Computed values

Calculations on Al2Ga2ScN5 (space group R3m) (-0.5% biaxial strain parallel to (0001)) with r2SCAN meta-GGA (remark: without LO-TO splitting) yield a maximum zone-center phonon frequency (no LO-TO splitting) of 811 cm-1.